Computed values

PET-OMAD-S (machine-learned potential) gives half-Heusler TiPtGe (110) [F-43m, #216] (8.3 Å thick layer) a surface formation energy of 2.01 J/m^2.
PET-MAD-S 1.6 (machine-learned potential) gives ordered Ga0.5Al0.5As0.75P0.25 [Fmm2, #42] an enthalpy of formation of -0.55 eV/atom.
PBEsol predicts that SnSi3 [R3m] (remark: doubtful: the gap is so narrow that the bands may be crossed or inverted) has a calculated band gap of 0.11 eV.
PET-OMAD-S (machine-learned potential) gives TiMo4 [Fmmm, #69] a GH of 72.43 GPa, a Young's modulus (Voigt–Reuss–Hill average) of 195.7 GPa, a Poisson's ratio (Hill) of 0.351, a speed of sound (longitudinal, polycrystalline) of 5.806 km s⁻¹, a polycrystalline transverse sound velocity of 2.784 km s⁻¹ and a Debye temperature derived from elastic moduli of 375.1 K.
PBEsol predicts that the (111) surface of fluorite-type PtAl2 [Fm-3m] (10.2 Å film) has a surface formation energy of 1.29 J/m^2.
PBE predicts that ordered Mg0.25Cd0.25Zn0.5O [Amm2, #38] has an effective mass of electrons of 0.19 mₑ.
r²SCAN gives a neutral N interstitial in fcc Ir [Fm-3m] (27-atom cell, from the pure elements) (remark: doubtful: it includes the strain energy of another functional's geometry) an E_form of 3.36 eV.
r2SCAN+D4 gives InGaS2 [R3m] (remark: doubtful: it includes the strain energy of another functional's geometry) an enthalpy of formation of -0.74 eV/atom.